{"formula": "amorphous 5:1:3 indium-gallium-zinc oxide", "case": "In atom (with a share of the trapped electrons; neighbours O at 2.16, 2.33, 2.41 and 2.51 Å; nearest metal In at 2.86 Å; 2.0 Å from the defect) at an O vacancy holding one H (charge -1; as H on metal; the missing O was bonded to 3 In and 1 Zn; nearest metals In at 2.0 Å, In at 2.0 Å, Zn at 2.3 Å, In at 2.5 Å and In at 3.7 Å)", "xc": "HSE06 on r2SCAN geometries", "remark": "such values missed their lab check, which had only other elements; a learned potential made the glass; it may ionize in a larger cell; metals trap two of the electrons, and in HSE06 such forms are almost never as stable as charge +1", "¹¹⁵In C_Q [MHz]": -343, "electric field gradient asymmetry parameter": 0.56}
{"formula": "amorphous In-Zn mixed oxide with a molar In-to-Zn ratio of 1:2", "case": "In atom (bonded to 6 O at 2.11 to 2.63 Å), sample 3, generated by quenching, no defect introduced", "xc": "LAK on r2SCAN geometries", "remark": "such values missed their lab check, which had only other elements; a learned potential made the glass", "¹¹⁵In C_Q [MHz]": 213}
{"formula": "amorphous In-Ga mixed oxide with a molar In-to-Ga ratio of 2:1", "case": "In atom (with a share of the trapped electrons; neighbours O at 2.08, 2.11, 2.50 and 2.56 Å; nearest metal In at 2.97 Å; 1.64 Å from the defect) at an O vacancy (charge 0; the missing O was bonded to 4 In; nearest metals In at 1.6 Å, In at 2.2 Å, In at 2.2 Å, In at 2.6 Å and In at 3.6 Å)", "xc": "LAK on r2SCAN geometries", "remark": "such values missed their lab check, which had only other elements; a learned potential made the glass", "¹¹⁵In C_Q [MHz]": 395, "electric field gradient asymmetry parameter": 0.40}
{"formula": "amorphous In2O3", "case": "In atom (bonded to 6 O at 2.07 to 2.52 Å), defect-free, quenched sample 6", "xc": "LAK on r2SCAN geometries", "remark": "such values missed their lab check, which had only other elements; a learned potential made the glass", "¹¹⁵In C_Q [MHz]": 156}
{"formula": "amorphous 2:1:2 indium-gallium-zinc oxide", "case": "In atom (bonded to 5 O; to 6 O without the defect; 2.12 Å from the defect) at an O vacancy with one H 2.1 Å away (charge -1; as H on metal; the missing O was bonded to 3 In and 1 Zn; the metals nearest to the vacant site are Zn at 1.7 Å, In at 1.7 Å, In at 2.1 Å, In at 2.6 Å and Zn at 3.6 Å)", "xc": "LAK on r2SCAN geometries", "remark": "such values missed their lab check, which had only other elements; a learned potential made the glass; it may ionize in a larger cell; metals trap two of the electrons, and in HSE06 such forms are almost never as stable as charge +1", "¹¹⁵In C_Q [MHz]": 188}
{"formula": "amorphous 3:1:1 indium-gallium-zinc oxide", "case": "In atom (bonded to 5 O at 2.07 to 2.32 Å), sample 8, generated by quenching, no defect introduced", "xc": "LAK on r2SCAN geometries", "remark": "such values missed their lab check, which had only other elements; a learned potential made the glass", "¹¹⁵In C_Q [MHz]": 217}
{"formula": "amorphous In-Ga-Zn oxide (In:Ga:Zn = 2:3:1)", "case": "In atom (bonded to 5 O at 2.00 to 2.35 Å), defect-free, quenched sample 4", "xc": "LAK on r2SCAN geometries", "remark": "such values missed their lab check, which had only other elements; a learned potential made the glass", "¹¹⁵In C_Q [MHz]": -291}
{"formula": "amorphous In-Ga mixed oxide with a molar In-to-Ga ratio of 3:1", "case": "In atom (bonded to 5 O at 2.12 to 2.27 Å), sample 6, generated by quenching, no defect introduced", "xc": "LAK on r2SCAN geometries", "remark": "such values missed their lab check, which had only other elements; a learned potential made the glass", "¹¹⁵In C_Q [MHz]": -107}
{"formula": "reduced-density amorphous InGaZnO4 (ρ = 4.75 g cm⁻³)", "case": "In atom (bonded to 5 O and 1 H; to 6 O without the defect; 1.93 Å from the defect) at an O vacancy holding two H (charge 0; as two H on metals; the missing O was bonded to 1 In and 3 Zn; nearest metals Zn at 1.8 Å, In at 1.9 Å, Zn at 2.0 Å, Zn at 3.2 Å and Zn at 3.2 Å)", "xc": "r2SCAN", "remark": "such values missed their lab check, which had only other elements; a learned potential made the glass; includes a lasting rearrangement of the glass", "¹¹⁵In C_Q [MHz]": -115, "electric field gradient asymmetry parameter": 0.41}
{"formula": "amorphous In-Zn oxide (In:Zn = 5:1)", "case": "In atom (bonded to 4 O; 3.74 Å from the defect) at an O vacancy holding one H (charge -1; as H on metal; the missing O was bonded to 3 In; nearest metals In at 1.9 Å, In at 2.0 Å, In at 3.4 Å, In at 3.5 Å and Zn at 3.5 Å)", "xc": "HSE06 on r2SCAN geometries", "remark": "such values missed their lab check, which had only other elements; a learned potential made the glass; it may ionize in a larger cell; metals trap two of the electrons, and in HSE06 such forms are almost never as stable as charge +1", "¹¹⁵In C_Q [MHz]": 315}
{"formula": "amorphous 2:2:1 indium-gallium-zinc oxide", "case": "In atom (with a share of the trapped electrons; neighbours O at 2.07, 2.26, 2.37 and 2.56 Å; nearest metal In at 2.82 Å; 3.34 Å from the defect) at interstitial H (charge -1; as a hydroxyl; nearest metals In at 2.6 Å, Ga at 2.7 Å, In at 2.8 Å, Ga at 2.8 Å and In at 2.8 Å)", "xc": "HSE06 on r2SCAN geometries", "remark": "such values missed their lab check, which had only other elements; a learned potential made the glass; metals trap two of the electrons, and in HSE06 such forms are almost never as stable as charge +1; includes a lasting rearrangement of the glass", "¹¹⁵In C_Q [MHz]": -434, "electric field gradient asymmetry parameter": 0.54}
{"formula": "amorphous 3:2:1 indium-gallium-zinc oxide", "case": "In atom (bonded to 4 O and 1 H; to 5 O without the defect; 1.86 Å from the defect) at interstitial H (charge -1; as H on metal; nearest metals Zn at 1.7 Å, In at 1.8 Å, In at 2.6 Å, In at 3.3 Å and Ga at 3.7 Å)", "xc": "HSE06 on r2SCAN geometries", "remark": "such values missed their lab check, which had only other elements; a learned potential made the glass; usually not the lowest form at this charge", "¹¹⁵In C_Q [MHz]": -155}